{"compound": "InAg", "space_group": "No. 194", "method": "rev-vdW-DF2", "remark": "without LO-TO splitting", "top zone-centre optical mode [cm⁻¹]": 166}
{"compound": "InWO4", "space_group": "Cmmm", "method": "DFT-r2SCAN", "formation energy per atom [eV per atom]": -2.0}